Simulation summary

## In at the Ru(0001)/bcc Ta(110) coincidence interface, one solute atom per 0.76 nm², matched at 6:5 surface cells, rotated by 19.5°, Ta strained by 0.2% and -1.8%
DFT (r2SCAN) results
remark: this method missed its lab check; an idealized interface, with no sites tried inside the Ta; the conductor would break within itself first
change in Griffith work of interfacial separation per solute atom (Rice-Wang, negative if embrittling), solute on the tantalum fracture surface: -1.12 eV
W_sep(segregated) − W_sep(clean), solute on the Ta free surface: -0.24 J m⁻²

## amorphous Ga2O3, Ga atom (neighbours O at 1.83, 1.84, 1.85 and 1.92 Å; nearest metal Ga at 2.82 Å; 7.32 Å from the defect) at an O vacancy holding one H (charge 0; as H on metal; the missing O was bonded to 3 Ga; nearest metals Ga at 1.8 Å, Ga at 2.3 Å, Ga at 2.8 Å, Ga at 3.1 Å and Ga at 3.6 Å)
LAK on r²SCAN geometries results
remark: a learned potential made the glass; this form is never the stable one in HSE06
l = 0 component of the spin population in the atom's PAW augmentation sphere: 0.003 electrons
p-electron spin moment of the atom within its PAW sphere: 0.002 electrons
d-projected spin population within the atomic PAW sphere: 0.000 electrons

## amorphous InZnO_x (In/Zn = 2/1), O atom (bonded to 3 In and 1 Zn; 3.19 Å from the defect) at an O vacancy holding one H (charge -1; as H on metal; the missing O was bonded to 3 In; nearest metals In at 1.7 Å, In at 1.9 Å, In at 2.2 Å, In at 3.3 Å and In at 3.7 Å)
DFT (r2SCAN) results
remark: such values missed their lab check; a learned potential made the glass; it may ionize in a larger cell; metals trap two of the electrons, and in HSE06 such forms are almost never as stable as charge +1; the sign means little, as η is near 1
NQCC C_Q for ¹⁷O: -2.37 MHz
quadrupolar asymmetry parameter ηQ: 0.95

## Si dangling bond with three Si back-bonds in the near-interface region of Si(001) covered by HfSiO4, 0.6 Å into the Si from interface 1, the upper (001) face of Si against HfSiO4, total charge 0, reaction: Si-H → bare Si + H on a nearby anion
DFT (r2SCAN) results
remark: one path at one site in one model; the same calculation in HSE06 missed its lab check
ΔE‡ (forward): 1.90 eV

## wurtzite gallium(III) nitride (P6_3mc), zinc–arsenic defect pair (Zn_{Ga}–As_{N}), charge 0, spin 1/2, about Cs symmetry, nucleus: Ga with 3 N at 1.92 to 1.94 Å and 1 As at 2.28 Å, 2.28 Å from the atom with the most spin, mean of 2 alike
r²SCAN on HSE06 geometries results
⁶⁹Ga quadrupole coupling constant: 10.5 MHz
Voronoi atomic spin population ρ: 0.011 electrons

## reaction CCHCHCHC* → CHCHC* + CHC* on Al/Cu-terminated θ-CuAl2(101)
rev-vdW-DF2 results
remark: this method missed its lab check; the barrier may be too low, as DFT didn't follow the whole path
activation barrier relative to the adsorbed reactant: 1.31 eV

## reaction of Mo(CH2CHCHCH2)3(g) with 3 H2(g) to give Mo(s) and 6 C2H4(g)
ωB97M-V with measured sublimation enthalpies results
remark: this method missed its lab check
reaction enthalpy ΔH at T = 298 K: -1.06 eV

## H_i defect in amorphous In-Ga-Zn oxide, cation ratio In:Ga:Zn = 1:3:2
DD-PBE0 + transition-state theory with r²SCAN prefactors results
remark: a learned potential made the glass; the activation energy is too high, to judge by measurements
σ(Ea) of the defect diffusivity across samples, q = +1, T = 100–400 °C: 0.16 eV